Simulation summary

* amorphous InGaZnO4 of low density (4.75 g/cm³), O atom (neighbours In at 2.11 Å (which has 5 O), In at 2.14 Å (5 O), In at 2.26 Å (5 O)), defect-free, quenched sample 1, 1 eV broadening, energy scale calibrated to ZnO's measured peak: r2SCAN with half a core hole (remark: such values missed their lab check; a learned potential made the glass) O K-edge onset energy (σ = 0.25 Mb) 530.65 eV, spectral centroid E$_c$ of the oxygen K-edge absorption in the range 528 to 548 eV 537.93 eV, energy of the 1st of 2 peaks in the oxygen K-edge X-ray absorption spectrum 532.2 eV, E$_{peak}$ (O K-edge XAS, 2nd of 2 peaks) 538.3 eV